crystal; symmetry; system; expt.; method; remark; result
AlGa2P2As(11-20) surface; P3m1; 7.8 Å slab; -; HSE06@PBE; -; computed bandgap energy 1.80 eV
ordered InAs0.5Sb0.5; P3m1; neutral vacancy on the indium sublattice (next to 1 As and 3 Sb), 36-atom supercell, referenced to the pure elements; -; DFT (LDA); doubtful: it includes the strain energy of another functional's geometry; defect formation energy 2.15 eV
ordered Sn0.25Si0.25Ge0.5; P3m1; -; -; PET-OMAD-S (machine-learned potential); -; average volume per atom 24.9 Å^3/atom
A15 PtTi3; -; neutral hydrogen interstitial, 32-atom cell, Ti-rich growth conditions; -; PET-MAD-S 1.6 (machine-learned potential); -; defect formation energy -0.49 eV
TiSiN2O; Cm; fluorine substituting for oxygen (next to 2 Ti), dopant: F, 25%; -; DFT-PBE; -; "lattice parameter a 5.337 Å; b 9.635 Å; cell parameter along the c axis 5.236 Å; mean distance between the dopant and its 2 nearest neighbours 1.945 Å; change in average atomic volume -0.251 %"
GaS; R3m; 2D form, layer count 1; -; PBE+D3(BJ); -; "average nearest-neighbor distance 2.343 Å; vertical height h between the lowest and highest atoms 4.641 Å; lattice parameter a 3.587 Å"
Mg3ZnSe4; R-3m; -; -; DFT-PBEsol; -; "lattice parameter a 3.823 Å; cell parameter along the c axis 37.45 Å"
PdPtGeSi(001) surface; P21/m; 12.2 Å slab; -; RPBE; doubtful: it includes the strain energy of another functional's geometry; E_surf 0.85 J m-2
NiPtSi; P3m1; -; -; DFT-PBE; -; "lattice parameter a 3.895 Å; cell parameter along the c axis 6.280 Å"
Mo4Ta(0001) surface; R-3m; 4.6 Å slab; -; DFT-PBE; -; computed bandgap energy 0.00 eV
AlLiF4(110) surface; P-43m; 11.7 Å slab; -; HSE06@PBE; -; CBM depth below vacuum 2.72 eV
Sb2Se3; Pnma; -; band gap = 1.2 eV (orthorhombic); DFT-HSE06; doubtful: the k-points may have missed a band edge, or a crossing of bands; computed bandgap energy 1.28 eV